DFT results

formula & symmetry & system & functional & result \\
\hline
Nb4CP3 & P3m1 & - & DFT-LDA & density of states within about 0.4 eV of the Fermi level 0.452 states/eV per atom \\
Co2Pd & I4/mmm, #139 & Ni replacing Pd, 20% Ni substitution & DFT (PBE) & density of states within about 0.4 eV of the Fermi level 1.072 states/eV per atom; spin polarisation near the Fermi level -65.54 %; net spin moment of the cell 19.14 μB; largest spin moment on one atom 1.763 μB \\